ordered Hf0.5Zr0.5O2 (space group Pc), rhodium dopant on a hafnium site, total spin moment of 0 μB in the -3 charge state and 1 μB in the -4 charge state, with a metastable structure in the -3 charge state | DD-r2SCAN (remark: it has rearranged away from the named sites; a lower electronic state was found; one charge is never the lowest (negative U); such barriers missed their lab check, and real ones can be far lower) | electron capture barrier Eb (classical, CCD, initial charge state q = -3): 0.01 eV | non-radiative electron-capture barrier by Marcus theory, starting from charge state -3: 0.01 eV